Computed values

Task: estimate the PET-OMAD-S (machine-learned potential) result for CuZr (Cm) (biaxially strained by -2% in the (010) plane).
Answer: V/N 17 Å^3/atom

Task: estimate the GGA-PBEsol result for RbNbSe$_3$ (Amm2) (remark: without LO-TO splitting).
Answer: highest-frequency Γ mode without LO–TO splitting 291 1/cm